Task: estimate the DD-PBE0 on HSE06 geometries result for Ge on Al's site next to Zr on Al's site in wurtzite AlN in P63mc (charge +1, spin 1/2, about Cs symmetry) (remark: this charge is never the stable one).
Answer: summed spin population Σρ(Al) 0.15 electrons, summed spin population Σρ(Ge) 0.02 electrons, summed spin population Σρ(N) 0.23 electrons and summed spin population Σρ(Zr) 0.60 electrons